Computed values

H at an interstitial site in amorphous In-Ga-Zn oxide (In:Ga:Zn = 1:4:1 at. ratio), structure 2, 174 atoms per cell
functional: HSE06 + transition-state theory with r2SCAN prefactors
remark: a learned potential made the glass; the activation energy is too high, to judge by measurements
base-10 logarithm of the defect diffusivity in cm²/s at 100 °C, Fermi energy at the conduction band edge, with trapping at charge -1: -19.7
base-10 logarithm of the defect diffusivity in cm²/s at 200 °C, Fermi energy at the conduction band edge, with trapping at charge -1: -15.9
base-10 logarithm of the defect diffusivity in cm²/s at 300 °C, Fermi energy at the conduction band edge, with trapping at charge -1: -13.4
base-10 logarithm of the defect diffusivity in cm²/s at 400 °C, Fermi energy at the conduction band edge, with trapping at charge -1: -11.7

interstitial H in amorphous In-Ga-Zn oxide (In:Ga:Zn = 1:1:2), 162-atom sample no. 6
functional: r2SCAN + transition-state theory
remark: a learned potential made the glass; the activation energy is too high, to judge by measurements
common logarithm of the defect's diffusion coefficient in cm² s⁻¹, charge state +1, 100 °C: -17.8
common logarithm of the defect's diffusion coefficient in cm² s⁻¹, charge state +1, 200 °C: -14.5
common logarithm of the defect's diffusion coefficient in cm² s⁻¹, charge state +1, 300 °C: -12.3
common logarithm of the defect's diffusion coefficient in cm² s⁻¹, charge state +1, 400 °C: -10.7

interstitial H in amorphous In-Zn oxide (In:Zn = 2:1), 168-atom sample no. 1
functional: DD-PBE0 + transition-state theory with r2SCAN prefactors
remark: a learned potential made the glass; the activation energy is too high, to judge by measurements
common logarithm of the defect's diffusion coefficient in cm² s⁻¹, charge state +1, 100 °C: -17.9
common logarithm of the defect's diffusion coefficient in cm² s⁻¹, charge state +1, 200 °C: -14.2
common logarithm of the defect's diffusion coefficient in cm² s⁻¹, charge state +1, 300 °C: -11.8
common logarithm of the defect's diffusion coefficient in cm² s⁻¹, charge state +1, 400 °C: -10.2

an O vacancy in amorphous In-Ga-Zn oxide (In:Ga:Zn = 3:2:1), 174-atom sample no. 5
functional: HSE06 + transition-state theory with r2SCAN prefactors
remark: a learned potential made the glass; not checked against measurements
common logarithm of the defect's diffusion coefficient in cm² s⁻¹, charge state +2, 100 °C: -19.0
common logarithm of the defect's diffusion coefficient in cm² s⁻¹, charge state +2, 200 °C: -15.2
common logarithm of the defect's diffusion coefficient in cm² s⁻¹, charge state +2, 300 °C: -12.7
common logarithm of the defect's diffusion coefficient in cm² s⁻¹, charge state +2, 400 °C: -11.0